## Al2 Ga1 In1 N4 (P-42m, #111), Ti_{Ga} defect, 1 in every 4 substituted
r²SCAN results
lattice constant a: 4.552 Å
lattice constant c: 4.609 Å
mean distance from the doped site to its 4 nearest neighbours: 2.032 Å
change in volume per atom: 0.850 %

## Bi1 Mn2 Sb1 (P-6m2, #187)
GGA-PBE results
net magnetic moment: 1.7 μB per atom